First-principles data

compound	functional	remark	adsorption energy referenced to the isolated gas-phase atom (negative if bound) [eV]
W_1 on clean TaC(100)	RPBE	the same calculation in r2SCAN+rVV10 missed its lab check on metal adatoms	-3.988
a single Ta adatom on Ru(0001) under 1.5% of biaxial compression	r2SCAN+rVV10	this method missed its lab check on metal adatoms	-7.927
single V adatom supported on a WS2 monolayer sheet	HSE06+D3(BJ)//r2SCAN+rVV10	the same calculation in r2SCAN+rVV10 missed its lab check on metal adatoms	-1.685
single Ti adatom on Ti(0001) under 1.5% biaxial tensile strain	RPBE	the same calculation in r2SCAN+rVV10 missed its lab check on metal adatoms	-4.020
isolated Ni_ad on Ta(110) (biaxial tension, ε = 1.5%)	RPBE	the same calculation in r2SCAN+rVV10 missed its lab check on metal adatoms	-4.544
a single Cu adatom on Al(111) with Ag in a quarter of its top layer	RPBE	the same calculation in r2SCAN+rVV10 missed its lab check on metal adatoms; the added element's arrangement is assumed	-2.351
a single Al adatom on W(110) under 1.5% of biaxial compression	RPBE	the same calculation in r2SCAN+rVV10 missed its lab check on metal adatoms	-3.566
isolated S adatom on Ag(100)	RPBE	not checked against measurements	-3.599
Os_1 on clean GaN(10-10)	r2SCAN+rVV10	this method missed its lab check on metal adatoms; the adatom is only metastable, as it can enter the surface; the adatom is metastable, as it's lower once it enters or rearranges the surface; functionals disagree on its spin	-3.329
single Na atom adsorbed on Si(111) with a monolayer of H (one atop each top-layer Si atom)	r2SCAN+rVV10	this method missed its lab check on metal adatoms; may depend on the cell and k-mesh	-0.909